{"formula": "α-Al2O3", "sg": "R-3c", "case": "H on O's site, charge -1, H relaxed off the site, like an interstitial beside a vacancy", "xc": "HSE06 hybrid DFT", "interatomic distance between H and the 3rd through 4th nearest of the oxygen atoms neighboring it or its unrelaxed position [Å]": 2.17, "H–O stretching force constant for the 3rd to 4th nearest O among the neighbors of H and of its initial site [eV/Å²]": 3.8, "5th shortest H···O contact distance among O atoms adjacent to H or to its initial position [Å]": 2.24, "longitudinal spring constant between hydrogen and its 5th nearest oxygen atom among the neighbors of its relaxed and initial positions [eV/Å²]": 3.5, "d(H–Al) for the 3rd closest Al neighboring H or its starting site [Å]": 2.54, "k_stretch(H–Al) for the 3rd closest Al to H among those adjacent to it or to its initial site [eV/Å²]": -0.1}
{"formula": "bixbyite indium sesquioxide", "sg": "Ia-3", "case": "H at an interstitial site, charge +1", "xc": "HSE06 hybrid DFT", "hydrogen–oxygen separation for the 3rd to 4th closest neighbouring oxygen atoms [Å]": 2.57, "H–O bond-stretching force constant k (3rd–4th closest O atoms) [eV/Å²]": -0.5, "distance between H and its 2nd closest neighboring In atom [Å]": 2.57, "H–In stretching force constant for the 2nd nearest In atom [eV/Å²]": 1.8, "distance between H and its 3rd closest In neighbor [Å]": 2.59, "H–In bond-stretching force constant k (3rd closest In atom) [eV/Å²]": 1.7}
{"formula": "monoclinic HfO2", "sg": "P21/c", "case": "H on O's site, threefold O site, charge -1, H relaxed off the site", "xc": "HSE06 hybrid DFT", "4th shortest H···O contact distance among O atoms adjacent to H or to its initial position [Å]": 2.63}